Calculated properties

crystal; system; theory; remark; segregation energy at the most stable site, relative to a substitutional site in bulk NiAl (negative = favorable segregation) [eV]
silver atom replacing aluminum at the Σ3 [1-10](112) symmetric tilt grain boundary in NiAl of CsCl type; one solute atom per 0.80 nm²; RPBE; not checked against measurements; -0.35